Simulation summary

Within DFT (r2SCAN), silver replacing rhodium at the intrinsic stacking fault on the (111) plane in cubic rhodium (Rh) (Fm-3m) is found to have a Bader charge of Ag (on the site nearest the fault plane) of 0.06 e, a distance from Ag to its nearest atom (on the site nearest the fault plane) of 2.727 Å, a Bader charge of Ag (far from the fault) of 0.06 e, a distance from Ag to its nearest atom (far from the fault) of 2.725 Å and a relaxation volume (far from the fault) of 3.1 Å³.
Ag_Al in tetragonal copper dialuminide (CuAl2) (I4/mcm) was studied in DFT (r2SCAN), where its Bader charge of Ag equals -0.60 e, its magnetic moment of Ag equals 0.0 μB, its relaxation volume equals 1.9 Å³, its shortest Ag-Cu distance equals 2.67 Å and its shortest Ag-Al distance equals 2.68 Å.
Ag adatom on free-standing 1H-WSe2 monolayer with a WSe_6 vacancy, one W removed with all six nearest Se (at its adsorption site) was studied in r2SCAN+rVV10, where its Bader charge of Ag equals -0.15 e, its Hirshfeld moment of Ag equals 0.14 μB, its net spin moment equals 5 μB and its shortest Ag-W distance equals 3.14 Å.
Within DFT (r2SCAN), Ag on Zn's site next to a vacancy of O in wurtzite ZnO (P63mc) (charge -1, atom: Ag with 3 O at 2.36 Å and 3 Zn at 2.55 to 2.56 Å, part of the defect) is found to have a Bader charge of Ag (ground state) of 0.20 e.
Within DFT (r2SCAN), amorphous NbN with one Nb atom replaced by Ag (site-averaged) (remark: a learned potential made the glass) is found to have a Bader charge of Ag of 0.15 e, a Bader volume of Ag of 16.0 Å³, a magnetic moment of Ag of 0.0 μB and a distance from Ag to its nearest atom of 2.23 Å.
Within r2SCAN+rVV10, single Ag atom on unsupported 1H-phase MoS2 monolayer with one substitutional O at an upper-face S site (in its adsorbed configuration, reached from the upper face) is found to have a Bader charge of Ag of 0.36 e, a Hirshfeld moment of Ag of 0.40 μB, a net spin moment of 1 μB, a shortest Ag-O distance of 2.46 Å and a shortest Ag-S distance of 2.74 Å.
Ag_Al in cubic ruthenium aluminide (RuAl) (Pm-3m) was studied in DFT (r2SCAN), where its Bader charge of Ag equals -0.17 e, its magnetic moment of Ag equals 0.0 μB, its relaxation volume equals 4.3 Å³, its shortest Ag-Ru distance equals 2.62 Å and its shortest Ag-Al distance equals 2.99 Å.
Within DFT (r2SCAN), Ag interstitial in a-TaB2 (relaxation started from the biggest holes in the network, averaged over sites) (remark: a learned potential made the glass) is found to have a Bader charge of Ag (at rest) of -0.18 e, a Bader volume of Ag (at rest) of 14.8 Å³, a magnetic moment of Ag (at rest) of 0.0 μB and a distance from Ag to its nearest atom (at rest) of 2.19 Å.
Within DFT (r2SCAN), Ag_i in tetragonal molybdenum disilicide (MoSi2) (I4/mmm) is found to have a Bader charge of Ag of -1.86 e, a magnetic moment of Ag of 0.0 μB, a relaxation volume of 26.8 Å³, a shortest Ag-Si distance of 2.21 Å and a shortest Ag-Mo distance of 2.65 Å.
Within DFT (r2SCAN), Ag interstitial in a-WN (relaxation started from the biggest holes in the network, averaged over sites) (remark: a learned potential made the glass) is found to have a Bader charge of Ag (at the easiest hop's saddle) of 0.36 e, a Bader volume of Ag (at the easiest hop's saddle) of 15.3 Å³, a magnetic moment of Ag (at the easiest hop's saddle) of 0.0 μB and a distance from Ag to its nearest atom (at the easiest hop's saddle) of 2.15 Å.
Migration of the silver interstitial in tetragonal TiAlN2 (I4_1/amd) (ordered alloy) was studied in DFT (r2SCAN), where its Bader charge of Ag (in the lowest state) equals -0.13 e, its magnetic moment of Ag (in the lowest state) equals 0.0 μB, its relaxation volume (in the lowest state) equals 28.0 Å³, its shortest Ag-N distance (in the lowest state) equals 1.96 Å, its shortest Ag-Al distance (in the lowest state) equals 2.20 Å and its shortest Ag-Ti distance (in the lowest state) equals 2.40 Å.
amorphous Ta50Si20N30 with one Ta atom replaced by Ag (site-averaged) was studied in DFT (r2SCAN) (remark: a learned potential made the glass), where its Bader charge of Ag equals -0.10 e, its Bader volume of Ag equals 16.9 Å³, its magnetic moment of Ag equals 0.0 μB and its distance from Ag to its nearest atom equals 2.35 Å.